{"compound": "cubic Ni7O8", "space_group": "No. 212", "method": "r2SCAN+U", "remark": "the magnetic order is undecided", "largest local moment [Bohr magnetons]": 1.67, "μ0M [T]": 0.00, "absolute value of the spin polarization at EF [%]": 100, "energy advantage of parallel spin alignment over the best alternative arrangement [meV per magnetic atom]": -40}